Simulation summary

PBE0-D3(BJ) on r2SCAN+rVV10 geometries run on amorphous-phase Al₂SiO₅, reaction Al-O + NH3 → Al-NH2 + H-O of one molecule with one Al-O bond, at one 1.7 Å bond picked for a low transition state, with the attacked Al bonded to 4 O, and the leaving O to 2 Al at an angle of 126° to the bond (remark: a learned potential made the glass) finished: theoretical Eg(Γ) before the molecule arrives = 6.47 eV, theoretical reactant-state energy gap of the cell at the Gamma point (molecule alongside) = 6.60 eV
r2SCAN+rVV10 on rescaled r2SCAN geometries run on Ta2C [P-3m1], interstitial Cl, most stable site, Cl taken from Cl2 gas (remark: not checked against measurements; the lowest interstitial has a host atom off its site, which may take a high barrier to reach; in the undisturbed crystal it would dissolve less, bind to vacancies more strongly and perhaps move faster) finished: solution energy E_sol excluding zero-point energy = 4.49 eV, zero-point-corrected dissolution energy (zero-point term from r²SCAN) = 4.54 eV
HSE06 ΔSCF on r2SCAN+rVV10 geometries run on bixbyite-phase Y₂O₃(111) after hydroxylation, with 3.1 OH/nm² in bridging positions, surface O atom (bonded to H and 3 Y; 0.7 Å below the adsorbate-free surface's top heavy atom) beside reacted acetylacetone (enol) (split into C5H7O2 (on Y) and H (on O)), coverage 0.52 per nm² (remark: its lab check passed, but had no case like this; other products may be lower) finished: binding energy Eb of the oxygen 1s level with respect to the vacuum level of the surface without adsorbates (calibrated to one measured line) = 535.56 eV, O 1s BE shift from the substrate signal = 2.75 eV
HISS run on monoclinic ZrO₂, zirconium interstitial, net spin 1 μB at charge +1 and 0 μB at charge 0 (remark: such values missed their lab check) finished: vertical emission energy for radiative electron capture at charge state +1 = 0.13 eV, optical ionization energy (vertical) for electron detrapping from charge 0 = 1.43 eV
r2SCAN+rVV10 run on bare Cu2O(111), O atom (bonded to H and C; donating an H bond to O) of intact adsorbed hexafluoroacetylacetone (enol), coverage 0.81 per nm² (remark: another termination may be more stable; the surface is metastable, as it has a lower form; includes a rearrangement of the slab; at best metastable, as a reacted form is lower) finished: d(O–H) = 1.00 Å, d(O–C) = 1.37 Å, H···O distance of the donated hydrogen bond = 1.61 Å, z coordinate relative to the highest non-hydrogen atom of the slab without adsorbate = 1.6 Å
HSE06 at r2SCAN's lattice run on c-BN, carbon atom occupying a nitrogen lattice site adjacent to a nitrogen vacancy, charge +2, Cs symmetry finished: length of the shortest C–B bond at the defect center = 1.480 Å
RPBE//rev-vdW-DF2 run on the reaction CH3CNHCH* → CH3CNCH* + H* on Co/Si-terminated CoSi2(110) (remark: not checked against measurements) finished: reaction energy for separately adsorbed reactants and products = 0.03 eV
HSE06-D3(BJ)//r2SCAN+rVV10 run on (112̄0) face of 4H-SiC terminated by hydrogen, reaction SiH2Cl2(g) + H* → SiH2Cl* + HCl(g) (exchange with a surface group; the molecule's Si atom gives one of its own H atoms to the leaving group, and takes the surface's) at a surface Si atom, 1.07 nm² cell (remark: not checked against measurements) finished: adsorption energy E_ads of the reactant (negative = exothermic) = -0.42 eV, E(separated products) − E(separated reactants) = 0.67 eV, energy of the adsorbed products relative to the separated reactants, prior to desorption = 0.38 eV, desorption energy of the gas-phase product = 0.29 eV
LAK on r2SCAN geometries run on amorphous 2:1:3 indium-gallium-zinc oxide, O atom (bonded to 4 Zn at 1.92 to 1.98 Å), defect-free, quenched sample 7 (remark: such values missed their lab check; a learned potential made the glass; the sign means little, as η is near 1) finished: ¹⁷O C_Q = -1.58 MHz
DFT (r2SCAN) run on interstitial Be atom in organosilicate glass (SiCOH) with 25% CH₂ bridges, charge 0, mean over cells (remark: the glass is a bond-switching model; charge or spin leaves the guest in some cells) finished: Bader charge of Be at the transition state of migration = 1.73 e, saddle-point net spin moment for migration = 0.0 μ_B, Be nearest-neighbor distance at the top of the migration barrier = 1.35 Å, deformation energy of the glass at the diffusion transition state = 6.61 eV
r2SCAN ΔSCF on HSE06 geometries run on amorphous HfO₂ film on amorphous InGaZn₄O₇, In atom (bonded to 5 O at 2.09 to 2.33 Å; 3.8 Å from the defect's centre; 4.1 Å into the amorphous InGaZn4O7 from the interface) at a Zn vacancy with added H (charge +2; spin moment 1 μB; 2.5 Å into the amorphous InGaZn4O7 from the interface) in a stack (remark: atoms' shifts narrowly missed their lab check; one small model of the interface; the mean of any spin-split line; includes a wider rearrangement of the stack; atoms move off their sites; the passivant doesn't stay bonded at the defect) finished: In 3d chemical shift relative to the same atom in the absence of the defect = -0.17 eV
LAK on r2SCAN geometries run on a-Ga-Zn-O (cation ratio Ga:Zn = 1:1), O atom (bonded to 2 Ga and 1 Zn at 1.84 to 1.91 Å), defect-free, quenched sample 3 (remark: such values missed their lab check; a learned potential made the glass) finished: ¹⁷O C_Q = 5.53 MHz
r2SCAN+rVV10 run on wurtzite Al₀.₆₇Sc₀.₃₃N(0001) film sandwiched between two Mo(110) electrodes under short-circuit boundary conditions, 8 cation planes thick, ordered alloy with zigzag chains of the rarer cation, at -1% biaxial strain, bcc Mo strained to fit the film, abrupt single-domain model, planes counted from the interface that the polarization points away from (remark: not checked against measurements; the electrode is strained by up to 5.3%) finished: cation–anion polar displacement along the film normal in cation plane 7 = 0.51 Å, cation–anion polar displacement along the film normal in cation plane 8 = 0.53 Å
HSE06 ΔSCF on r2SCAN+rVV10 geometries run on amorphous HfO2 with 6.7 F per nm², N atom (bonded to H and 2 Si, and to Hf of the surface) of intact adsorbed SiMe3(NHSiMe3), coverage 0.84 per nm² (remark: its lab check passed, but had no case like this; one small patch, and a learned potential made the glass; the surface is metastable, as it has a lower form) finished: binding energy Eb of the nitrogen 1s level with respect to the vacuum level of the surface without adsorbates (calibrated to one measured line) = 404.11 eV
TASK on r2SCAN geometries run on Sc-substituted R3m InGaZnO₄ (Ga-site fraction 6.25%, dopant density 7.7×10²⁰ cm⁻³), crystal with Ga and Zn in separate layers, periodic array of neutral dopants, at the undoped r2SCAN lattice, no spin-orbit coupling (remark: not checked against measurements) finished: center of gravity of the scandium d level in the conduction band referenced to the valence band maximum = 5.99 eV, E_min − E_VBM for the Sc d level in the conduction band = 5.90 eV, top of the Sc-derived d level resonant in the conduction band, referenced to Ev = 6.16 eV, filling fraction of the Sc d band within the conduction band = 0.0 %, proportion of the scandium d level in the conduction band residing on scandium = 63 %
PBEsol on r2SCAN geometries run on K on Ta's site in amorphous Ru37Ta37N26, mean over sites (remark: not checked against measurements; a learned potential made the glass; some hops differ from the host atom's; only 2 sites gave a value; sites were chosen for an easy hop of the host's atom) finished: impurity–vacancy binding energy with a neighboring V_Ta (positive values mean attraction) = 0.26 eV
r2SCAN+rVV10 run on vacuum-separated HfO₂ (101) slab containing 6 cation planes and constructed from the tetragonal structure (space group P42/nmc), indexed on a 3.6 × 3.6 × 5.2 Å cell, bare, doped with 1 Be for Hf and 1 O vacancy per 45 Å² cell, dopants in the second cation layer (remark: not checked against measurements; the doped film is only metastable) finished: mean doping-induced bond-vector change in cation layer 1 from the dopant-side face = 0.54 Å, mean doping-induced bond-vector change in cation layer 2 from the dopant-side face = 0.56 Å, mean doping-induced bond-vector change in cation layer 3 from the dopant-side face = 0.25 Å, mean doping-induced bond-vector change in cation layer 4 from the dopant-side face = 0.09 Å, mean doping-induced bond-vector change in cation layer 5 from the dopant-side face = 0.02 Å, mean doping-induced bond-vector change in cation layer 6 from the dopant-side face = 0.02 Å
DFT (r2SCAN) run on cubic Si [Fd3̄m], substitutional Pb on the Si site at the 90° Shockley partial dislocation, Burgers vector 1/6⟨112⟩, line along ⟨110⟩, glide plane (111), core structure: glide set, with the single-period reconstruction, one defect per 15.4 Å of line (remark: this method missed its lab check) finished: segregation energy to the dislocation with EF at VBM + 0.08 eV, sign chosen so that positive means attraction = 0.60 eV, segregation energy to the dislocation with EF at VBM + 0.59 eV, sign chosen so that positive means attraction = 0.60 eV
r2SCAN molecular dynamics run on rearranged form of amorphous Si3N4 with F and NH, one impact of a neutral 15 eV Ar atom, incident along the normal, aimed at a point 0.1 Å from the highest Si atom, on a line that passes 0.69 Å from F 0.6 Å above the top and 0.10 Å from Si 0.8 Å below the top, slab at 0 K, depths below the host's highest atom, negative above it (remark: one trajectory, not a mean; a learned potential made the glass) finished: projectile depth d(t = 1.3 fs) = -3.79 Å, projectile depth d(t = 8.8 fs) = -3.15 Å, projectile depth d(t = 16.3 fs) = -2.52 Å, projectile depth d(t = 23.8 fs) = -1.98 Å, projectile depth d(t = 25.3 fs) = -1.89 Å, projectile depth d(t = 38.8 fs) = -1.35 Å
HISS run on V_N–H complex near the Si₃N₄/polar Al₀.₂₅Ga₀.₇₅N interface, 1.2 Å into the amorphous Si3N4 from interface 1, the metal face, (0001), of Al0.25Ga0.75N against Si3N4 (remark: one site in one model; the passivant doesn't stay bonded at the defect; its depth differs with its charge; not checked against measurements) finished: passivation energy ΔE_pass w.r.t. molecular H₂ at EF − E_VBM = Eg/2 in Al₀.₂₅Ga₀.₇₅N (< 0 if exothermic) = -0.43 eV
harmonic transition-state theory on r2SCAN+rVV10//rev-vdW-DF2 run on reaction SiH3CH3* → CH3* + SiH3* on Ru/Si-terminated CsCl-type RuSi(110) precovered with 6.2 CO per nm², 0.97 nm² cell (remark: the same calculation in rev-vdW-DF2 missed its lab check on clean surfaces' barriers; the surface itself rearranges) finished: log10 kb (s⁻¹ per site, unit coverages) at 300 °C = -0.2, log10 γ (reaction probability per gas-phase collision with the surface, no blocking by the layer, 300 °C) = -6.8
hybrid DFT (HSE06) run on cubic Mg₃CdTe₄ [P4̄3m], scandium atom occupying a cadmium lattice site, an ordered alloy (remark: a further charge may be stable; this method missed its lab check) finished: most positive stable charge = 1 e, lowest stable charge state = 0.00 e
hybrid DFT (HSE06) run on N dopant at the O site of amorphous Ga-Zn-O with cation ratio Ga:Zn = 2:1, mean over sites (remark: a learned potential made the glass; not checked against measurements, and a related check on crystals missed) finished: trap level Et − Ev (+1/-1) = 1.65 eV
DFT (PBEsol) run on SnS-type monolayer of SiGeTe₂ (Si and Te above, Ge and Te below), relaxed from a polar start (remark: not checked against measurements; another form is lower than the polar one) finished: metal-ion effective charge averaged over its polar off-centering = 8.0 e
r2SCAN with semicore states run on amorphous 1:2:1 indium-gallium-zinc oxide, Zn atom (bonded to 4 O at 1.94 to 2.09 Å), defect-free, quenched sample 5 (remark: such values missed their lab check; a learned potential made the glass) finished: electric quadrupole interaction constant C_Q(⁶⁷Zn) = -19.1 MHz
harmonic transition-state theory on optB88-vdW//rev-vdW-DF2 run on AlCl₃* dissociation to AlCl₂* and Cl* on the Al/Co-terminated CoAl(110) surface with 17.6 preadsorbed Co atoms per nm², 0.91 nm² cell (remark: the same calculation in rev-vdW-DF2 missed its lab check on clean surfaces' barriers; an adsorbed state may be short-lived; it may split as it lands; no saddle was found on the path; may be too fast, as any rise to the separated fragments isn't counted; further bonds break past the saddle) finished: log10 of the forward rate coefficient in s⁻¹ at 200 °C = 11.0, log10 of the forward rate coefficient in s⁻¹ at 300 °C = 11.5, log10 of the forward rate coefficient in s⁻¹ at 400 °C = 11.8
transition-state theory on HSE06-D3(BJ)//r2SCAN+rVV10 with a ωB97M-V cluster correction run on (101) face of α-cristobalite SiO₂ carrying 4.9 Si-CH₃ per nm², etch step (*O)3Si(CH3) + HF(g) + H2O(g) → (*O)3SiF + CH4(g) + H2O(g) (HF replacing CH3, with H2O as the proton's relay), 1.63 nm² cell (remark: r2SCAN+rVV10 missed its lab check on barriers) finished: log10(k/s⁻¹) for barrier crossing from the adsorbed state at 25 °C = -24.4, log10(k/s⁻¹) for barrier crossing from the adsorbed state at 250 °C = -9.3, log10(k/s⁻¹) for barrier crossing from the adsorbed state at 600 °C = -1.2
r2SCAN+rVV10 run on clean InAs(111)B-(2×2) surface, reaction H2(g) → H* + H* (dissociative adsorption) at two atoms of one trimer (bare As and bare As), 1.92 nm² cell finished: zero-point energy correction to the adsorption energy before reaction = 0.03 eV, zero-point correction to ΔE_rxn, from the separated reactants to the product = 0.13 eV
rev-vdW-DF2 run on decomposition of adsorbed BH₂N(C(CH₃)(NCH₃))(CH₃) to adsorbed N,N'-dimethylacetamidinate and adsorbed BH₂ over Co(0001), Me-amd: N,N'-dimethylacetamidinate (remark: this method missed its lab check) finished: transition-state energy relative to the gas-phase reactant = -1.52 eV
r2SCAN+rVV10 run on a shorted capacitor of polar (Pca21) ZrO2 (001) between W(110) electrodes, 8 cation planes thick, bcc W strained to fit the film, abrupt single-domain model, polarization counted from cubic fluorite, with 1/2 H added for each outermost cation at its top interface, polarized away from the top interface, at the interface that the polarization points away from (remark: not checked against measurements) finished: areal density of Zr(film)–W(electrode) contacts = 28.8 per nm², shortest contact distance between film Zr and electrode W atoms = 2.99 Å, mean separation of film Zr and electrode W atoms in contact across the interface = 3.49 Å
r2SCAN+rVV10 run on Ir(111), with a quarter layer of O in fcc hollows (2×2), surface O atom (bonded to 3 Ir, and to Si of the adsorbate; 0.3 Å above the adsorbate-free surface's top heavy atom) beside intact adsorbed SiBr4, coverage 0.98 per nm² (remark: at best metastable, as a reacted form is lower) finished: shortest O–Ir bond length = 2.24 Å, max. O-Ir bond distance = 2.26 Å, surface–adsorbate O–Si bond length = 1.71 Å
r2SCAN+rVV10 run on a shorted capacitor of wurtzite Al0.67Sc0.33N (0001) between Ti-ended TiN(111) electrodes, 8 cation planes thick, ordered alloy with zigzag chains of the rarer cation, rock-salt TiN strained to fit the film, abrupt single-domain model, polarized from bottom to top, with one added N atom in the layer of cation plane 2 from the bottom, one per 55 Å², neutral cell, planes counted from the interface that the polarization points away from (remark: not checked against measurements; the electrode is strained by up to 5.6%) finished: layer-resolved density of states at EF for cation layer 7 = 0.0064 per eV per cation, layer-resolved density of states at EF for cation layer 8 = 0.023 per eV per cation